Formula	System	Theory	Remark	Result
initially bare monoclinic HfO2(-111), after adding 10.7 HCl per nm²	one impact of a neutral 25 eV Ar atom, incidence along the surface normal, lateral distance 1.65 Å to the Cl atom 1.4 Å below the top and 0.67 Å to the H atom 4.0 Å below the top, slab temperature 0 K, at peak projectile force	r²SCAN+rVV10 on r²SCAN geometries	not checked against measurements; one trajectory, not a mean	potential energy with respect to the substrate at rest and the projectile at infinite separation 9.70 eV
the aqueous cleavage of the Ge-Si bond of Ge(SiH3)(OH)F-SiH3 (a cluster model of SiGe) by HF2⁻	3 further explicit waters, etchant at 1 mol/L, associative path	r²SCAN-D4/SMD//B3LYP-D4	this method missed its lab check	free energy of the pre-reaction complex with respect to the isolated reactants at 25 °C 15.5 kJ mol⁻¹; free-energy difference at 25 °C (first intermediate, an adduct, minus separated reactants) 6.2 kJ mol⁻¹; ΔG_TS2 relative to the free reactants (Ge-Si breaking, T = 25 °C) 129.7 kJ mol⁻¹; ΔG(IM2) relative to isolated reactants (bond cleaved, new group on central atom, T = 25 °C) 119.1 kJ mol⁻¹; free energy at 25 °C of the third activated complex (2 hydrogen transfers) with the separated reactants taken as zero 129.1 kJ mol⁻¹; Gibbs free energy of the product complex relative to the separated reactants at 25 °C -31.4 kJ mol⁻¹
hydrogen-covered germanium (001) 2×1 surface	reaction Si3H8(g) + H* → Si2H5* + SiH4(g) (exchange with a surface group; the molecule's Si atom gives one of its own H atoms to the leaving group, and takes the surface's) at a surface Ge atom, slab model with a 2.56 nm² lateral cell	transition-state theory on r²SCAN+rVV10	not checked against measurements	log10 of the rate in s⁻¹ per unoccupied site for gas-phase reactant at 1 Torr crossing the barrier at 300 °C -11.2; log10 of the rate in s⁻¹ per unoccupied site for gas-phase reactant at 1 Torr crossing the barrier at 400 °C -9.2; log10 of the rate in s⁻¹ per unoccupied site for gas-phase reactant at 1 Torr crossing the barrier at 500 °C -7.8; log10 of the rate constant in s⁻¹ from the adsorbed state at 300 °C -2.7; log10 of the rate constant in s⁻¹ from the adsorbed state at 400 °C -0.4; log10 of the rate constant in s⁻¹ from the adsorbed state at 500 °C 1.4
CHC(a) → CH(a) + C(a) on Ir(111) precovered with 5.8 × 10¹⁴ N atoms/cm²	slab area 1.03 × 10⁻¹⁴ cm² per cell	harmonic transition-state theory on r²SCAN+rVV10//rev-vdW-DF2	the same calculation in rev-vdW-DF2 missed its lab check on clean surfaces' barriers; the layer rearranges into a higher form than its reference, and a lower one may exist	decadic logarithm of the forward rate coefficient in s⁻¹ at 200 °C -1.9; decadic logarithm of the forward rate coefficient in s⁻¹ at 300 °C 0.7; decadic logarithm of the forward rate coefficient in s⁻¹ at 400 °C 2.5
amorphous In-Ga-Zn oxide (In:Ga:Zn = 5:1:6)	In atom (bonded to 5 O and 1 H; to 6 O without the defect; 1.84 Å from the defect) at an O vacancy with one H 2.7 Å away (charge -1; as H on metal; the missing O was bonded to 1 In and 3 Zn; the metals nearest to the vacant site are Zn at 1.6 Å, Zn at 1.8 Å, In at 2.0 Å, Zn at 2.2 Å and Zn at 3.1 Å)	r2SCAN	such values missed their lab check, which had only other elements; a learned potential made the glass; it may ionize in a larger cell; metals trap two of the electrons, and in HSE06 such forms are almost never as stable as charge +1	quadrupole coupling constant C_Q of ¹¹⁵In 115 MHz; electric field gradient asymmetry parameter 0.63
gaseous Zn(NEtMe)	name: (ethylmethylamido)zinc	G0W0@ωB97X-D3(BJ)//ωB97X-D3(BJ)	not checked against measurements	binding energy of occupied level 7, counted from the highest, with levels of like energy grouped 12.5 eV; binding energy of occupied level 8, counted from the highest, with levels of like energy grouped 13.3 eV; binding energy of occupied level 9, counted from the highest, with levels of like energy grouped 14.2 eV; binding energy of occupied level 10, counted from the highest, with levels of like energy grouped 14.9 eV; binding energy of occupied level 11, counted from the highest, with levels of like energy grouped 15.2 eV; binding energy of occupied level 12, counted from the highest, with levels of like energy grouped 15.6 eV
low-density amorphous InGaZnO4 (4.75 g/cm³)	In atom (with a share of the trapped electrons; neighbours O at 2.16, 2.23, 2.25, 2.41 and 2.43 Å; nearest metal Zn at 2.91 Å; 1.75 Å from the defect) at an O vacancy holding one H (charge -1; as H on metal; the missing O was bonded to 3 In; nearest metals In at 1.7 Å, In at 1.7 Å, In at 2.2 Å, Zn at 3.1 Å and Zn at 3.3 Å)	r2SCAN	a learned potential made the glass; it may ionize in a larger cell; metals trap two of the electrons, and in HSE06 such forms are almost never as stable as charge +1	defect-induced increase in the s-electron population of the atom's sphere 0.11
α-cristobalite SiO2(101) surface with 4.9 single silanol groups/nm²	reaction O-SiH2I* + N2O → O-SiHI(OH)* + N2 (oxidant's insertion; following O-H* + SiH2I2 → O-SiH2I* + HI; the grafted Si is bonded to one O of the surface), simulation box cross-sectional area: 1.63 nm2	r²SCAN+rVV10	-	Hirshfeld charge at the TS geometry of the H atom taking part in the reaction -0.02 e; Hirshfeld charge at the TS geometry of the N atom taking part in the reaction 0.17 e; Hirshfeld charge at the TS geometry of the O atom taking part in the reaction -0.10 e; energy of the slab's highest occupied state with respect to vacuum after reaction and desorption of any gaseous byproduct -7.45 eV; energy of the slab's lowest unoccupied state relative to the vacuum level after reaction and removal of any gas-phase product -1.56 eV
amorphous indium zinc oxide (1:3 In:Zn) with one O replaced by F	where the host O had one 2.02 Å bond to Zn and three bonds to In of 2.11, 2.11 and 2.45 Å	HSE06 (relaxed in HSE06)	a learned potential made the glass; not checked against measurements; one site in one model	Fermi level, counted upwards from the conduction band minimum, at which the ion takes two electrons and parts into a neutral O vacancy and a distant ion (charge +1) 0.98 eV
single Co atom adsorbed on Cu(111) at a biaxial strain of −3%	-	transition-state theory on r²SCAN+rVV10	not checked against measurements; only a scale, as the barrier is under 3 kT	rate constant k_hop(25 °C) per path, easiest direction 1.3e+12 s⁻¹; rate constant k_hop(100 °C) per path, easiest direction 1.4e+12 s⁻¹; rate constant k_hop(250 °C) per path, easiest direction 1.6e+12 s⁻¹; rate constant k_hop(400 °C) per path, easiest direction 1.7e+12 s⁻¹
Zn atom dissolved interstitially in amorphous Pd80Si20	geometry-optimized from the largest cavities, site average	r2SCAN	this method missed its lab check; a learned potential made the glass; single hops understate the barrier to diffusion	lowest single-hop migration barrier 0.74 eV
N on C's site with added H near the interface of SiO2 on the polar faces of 4H-SiC	3.9 Å into the 4H-SiC from interface 1, the Si face, (0001), of 4H-SiC against SiO2	HISS	one site in one model; shallow levels aren't counted; the passivant doesn't stay bonded at the defect; its depth differs with its charge	stable charge state q at E_F = E_V (4H-SiC) 2 e; equilibrium charge state at E_F = E_C in 4H-SiC 0.00 e